DFT results

Within PET-MAD-S 1.6 (machine-learned potential), NaK2F3 (I4/mmm) is found to have a single-crystal elastic constant C44 of 14.65 GPa, a ν_VRH of 0.263, a polycrystalline longitudinal sound velocity of 4.983 km s⁻¹, a S-wave velocity of the polycrystalline material of 2.825 km s⁻¹ and an elastic Debye temperature θD of 364.3 K. Within PET-OMAD-S (machine-learned potential), Be5Hf (P6/mmm) is found to have a single-crystal elastic constant C44 of 149.5 GPa, a ν_VRH of 0.160, a polycrystalline longitudinal sound velocity of 6.452 km s⁻¹, a S-wave velocity of the polycrystalline material of 4.105 km s⁻¹ and an elastic Debye temperature θD of 622.5 K. Within PET-OMAD-S (machine-learned potential), Mo2RhPt (P4/mmm) is found to have a single-crystal elastic constant C44 of 188.6 GPa, a ν_VRH of 0.258, a polycrystalline longitudinal sound velocity of 5.869 km s⁻¹, a S-wave velocity of the polycrystalline material of 3.352 km s⁻¹ and an elastic Debye temperature θD of 454.5 K. Fe2Ni3Pd (P4/mmm) was studied in EAM (force field) (remark: doubtful: it relaxed to a cell whose proportions differ from the given one's by over 8%), where its single-crystal elastic constant C44 equals 99.40 GPa, its ν_VRH equals 0.394, its polycrystalline longitudinal sound velocity equals 4.452 km s⁻¹, its S-wave velocity of the polycrystalline material equals 1.859 km s⁻¹ and its elastic Debye temperature θD equals 274.3 K. Within PET-OMat-S (machine-learned potential), CaYCo2Ge2 (P-3m1) (remark: doubtful: it relaxed to a cell whose proportions differ from the given one's by over 8%) is found to have a single-crystal elastic constant C44 of 34.91 GPa, a ν_VRH of 0.332, a polycrystalline longitudinal sound velocity of 4.662 km s⁻¹, a S-wave velocity of the polycrystalline material of 2.339 km s⁻¹ and an elastic Debye temperature θD of 291.1 K. Within GGA-PBEsol, Hg2Zn2S3Te (P3m1) is found to have a single-crystal elastic constant C44 of 14.21 GPa, a ν_VRH of 0.363, a polycrystalline longitudinal sound velocity of 3.525 km s⁻¹, a S-wave velocity of the polycrystalline material of 1.633 km s⁻¹ and an elastic Debye temperature θD of 189.4 K. Within PET-OMAD-S (machine-learned potential), SrSe (P63/mmc) is found to have a single-crystal elastic constant C44 of 28.86 GPa, a ν_VRH of 0.244, a polycrystalline longitudinal sound velocity of 4.156 km s⁻¹, a S-wave velocity of the polycrystalline material of 2.418 km s⁻¹ and an elastic Debye temperature θD of 256.6 K. In6N5As (P31m) was studied in GFN1-xTB (tight binding), where its single-crystal elastic constant C44 equals 18.69 GPa, its ν_VRH equals 0.352, its empirically predicted hardness HV equals 3.482 GPa, its polycrystalline longitudinal sound velocity equals 4.022 km s⁻¹, its S-wave velocity of the polycrystalline material equals 1.921 km s⁻¹ and its elastic Debye temperature θD equals 243.3 K. Within GGA-PBEsol, CsNaSn2Cl6 (R3) is found to have a single-crystal elastic constant C44 of 5.69 GPa. Within GGA-PBEsol, CoPdCu2In (P3m1) (remark: not the ground state) is found to have a single-crystal elastic constant C44 of 36.33 GPa and a max. atomic spin moment ms of 1.476 μ_B. Pb3HgSe4 (P4/mmm) was studied in PET-OMat-S (machine-learned potential), where its single-crystal elastic constant C44 equals 12.94 GPa, its ν_VRH equals 0.303, its polycrystalline longitudinal sound velocity equals 3.008 km s⁻¹, its S-wave velocity of the polycrystalline material equals 1.599 km s⁻¹ and its elastic Debye temperature θD equals 173.7 K. Within GGA-PBEsol, HfCuSn (F-43m) is found to have a single-crystal elastic constant C44 of 54.71 GPa, an intraband plasma frequency ωp (isotropic average) of 4.775 eV, a ρ × λ (directional average) of 12.49 10⁻¹⁶ Ω m², a ν_VRH of 0.293, a polycrystalline longitudinal sound velocity of 4.373 km s⁻¹ and a S-wave velocity of the polycrystalline material of 2.368 km s⁻¹. Cs4PI (R-3m) was studied in GGA-PBEsol, where its single-crystal elastic constant C44 equals 3.88 GPa, its ν_VRH equals 0.317, its polycrystalline longitudinal sound velocity equals 1.915 km s⁻¹, its S-wave velocity of the polycrystalline material equals 0.992 km s⁻¹ and its elastic Debye temperature θD equals 87.65 K. chalcopyrite BeSnP2 was studied in PET-OMAD-S (machine-learned potential), where its single-crystal elastic constant C44 equals 56.32 GPa, its ν_VRH equals 0.257, its polycrystalline longitudinal sound velocity equals 5.779 km s⁻¹, its S-wave velocity of the polycrystalline material equals 3.306 km s⁻¹ and its elastic Debye temperature θD equals 406.1 K. In3Al2P4Sb (R3m) was studied in PET-MAD-S 1.6 (machine-learned potential), where its single-crystal elastic constant C44 equals 27.60 GPa, its ν_VRH equals 0.294, its empirically predicted hardness HV equals 4.606 GPa, its polycrystalline longitudinal sound velocity equals 4.983 km s⁻¹, its S-wave velocity of the polycrystalline material equals 2.690 km s⁻¹ and its elastic Debye temperature θD equals 304.2 K. In4GaAs5 (I-4) was studied in PET-OMat-S (machine-learned potential), where its single-crystal elastic constant C44 equals 35.60 GPa, its ν_VRH equals 0.272, its empirically predicted hardness HV equals 4.087 GPa, its polycrystalline longitudinal sound velocity equals 4.042 km s⁻¹, its S-wave velocity of the polycrystalline material equals 2.263 km s⁻¹ and its elastic Debye temperature θD equals 245.8 K.